Simulation summary

Within r2SCAN ΔSCF on r2SCAN+rVV10 geometries, a C atom (in C16H41N4Nb; bonded to 3 H and C; one of 9 alike) of reacted Nb(NtBu)(NEt2)3 (turned into C16H41N4Nb (with H2 from the slab, on O)) on (101)-oriented α-cristobalite SiO$_2$ with a single-silanol surface concentration of 4.9 × 10¹⁴ cm⁻² (coverage 0.61 per nm²) (remark: not checked against measurements; other products may be lower) is found to have a core-level C 1s binding-energy shift (relative to C bonded to 3 H and C in gaseous Nb(NtBu)(NEt2)3, a mean over 9 such atoms) of 0.73 eV, an initial-state part of the C 1s shift (relative to C bonded to 3 H and C in gaseous Nb(NtBu)(NEt2)3, a mean over 9 such atoms) of 1.18 eV and a final-state (screening) part of the C 1s shift (relative to C bonded to 3 H and C in gaseous Nb(NtBu)(NEt2)3, a mean over 9 such atoms) of -0.45 eV.